Computed values

1. CaAgAu4 [F-43m]: r²SCAN K_0 109 GPa
2. Cu2Ge3La2 [Cmcm]: r²SCAN lightness in the CIE L*a*b* color space 77, colour parameter a* 1, b* 1, C* 2
3. C2SbSc3 [P6_3/mmc]: r²SCAN volume per atom 17 Å³ per atom
4. LaMgRh [Pnma]: r²SCAN reflectance (λ = 450 nm) 54 %, reflectance (λ = 550 nm) 54 %, reflectance (λ = 633 nm) 52 %, reflectance (λ = 650 nm) 52 %
5. NaMnAsO4 [Pnma]: r2SCAN+U absolute value of eQV_zz/h at the manganese nucleus 32.9 MHz, highest-frequency Mn NQR line 9.78 MHz, As-site V_zz -2.68 ×10²¹ V/m², electric field gradient asymmetry η at the arsenic nucleus 0.48, absolute value of eQV_zz/h at the arsenic nucleus 20.2 MHz, highest-frequency As NQR line 10.5 MHz
6. Au4Cu3Mn [Pmma]: r²SCAN average QTAIM atomic volume of Mn 10.5 Å^3, average QTAIM atomic volume of Cu 11.3 Å^3, average QTAIM atomic volume of Au 18.8 Å^3
7. CaIrRh [Imma]: r²SCAN hyperbolic bandwidth 0.00 eV, interband ε_2 averaged over 800–2500 nm 51
8. Br6MnSnSr [P-31c]: r2SCAN+U+rVV10 E_above_hull 62 meV per atom, theoretical density 4.24 g cm⁻³, E_form (SOC) -1.437 eV/atom
9. ThSbSe [P4/nmm]: r2SCAN+rVV10 average QTAIM atomic volume of Th 22.7 Å^3, average QTAIM atomic volume of Sb 27.6 Å^3, average QTAIM atomic volume of Se 29.4 Å^3
10. C10H14O5 [P-1]: HSE theoretical smallest valence-to-conduction band separation at the same k-point 4.57 eV, theoretical band gap with SOC 4.43 eV
11. Cl3Lu [R-3]: r2SCAN+rVV10 shifted to the HSE06 gap index of refraction at 589 nm for light polarized perpendicular to the c-axis 1.80, refractive index n_c at 589 nm 1.77
12. Gd3BiRu4O14 [R-3m]: r²SCAN in-plane (ab) hole effective mass 5.8 m₀, hole effective mass along c 4.5 m₀